DFT results

Task: estimate the HSE06 on r2SCAN geometries result for an In atom (bonded to 5 O; 3.95 Å from the defect) at an O vacancy holding two H (charge +2; as one H on metal and a hydroxyl; the missing O was bonded to 4 In; nearest metals In at 1.9 Å, In at 2.2 Å, In at 2.3 Å, In at 2.5 Å and In at 3.7 Å) in In2O3 in the amorphous phase (remark: such values missed their lab check, which had only other elements; a learned potential made the glass; the sign means little, as η is near 1).
Answer: quadrupole coupling constant C_Q of ¹¹⁵In 125 MHz

Q: What does DFT (r2SCAN) give for an In atom (bonded to 5 O at 2.06 to 2.20 Å) in amorphous In-Ga-Zn oxide (In:Ga:Zn = 4:2:3) (defect-free, quenched sample 1) (remark: such values missed their lab check, which had only other elements; a learned potential made the glass)?
A: The quadrupole coupling constant C_Q of ¹¹⁵In is -204 MHz and the electric field gradient asymmetry parameter is 0.56.

Task: estimate the LAK on r2SCAN geometries result for an In atom (bonded to 6 O at 2.13 to 2.36 Å) in amorphous InGaZnO4 (cooled at 270 K/ps) (defect-free, quenched sample 7) (remark: such values missed their lab check, which had only other elements; a learned potential made the glass).
Answer: quadrupole coupling constant C_Q of ¹¹⁵In -197 MHz

Task: estimate the LAK on r2SCAN geometries result for an In atom (bonded to 5 O; 3.10 Å from the defect) at interstitial H (charge -1; as a hydroxyl; nearest metals In at 2.6 Å, Zn at 2.6 Å, In at 2.7 Å, Zn at 2.7 Å and In at 2.8 Å) in amorphous multicomponent oxide with In, Ga and Zn cations in a mole ratio of 5:1:6 (remark: such values missed their lab check, which had only other elements; a learned potential made the glass; the structure isn't a minimum in HSE06; it may ionize in a larger cell; metals trap two of the electrons, and in HSE06 such forms are almost never as stable as charge +1).
Answer: quadrupole coupling constant C_Q of ¹¹⁵In 172 MHz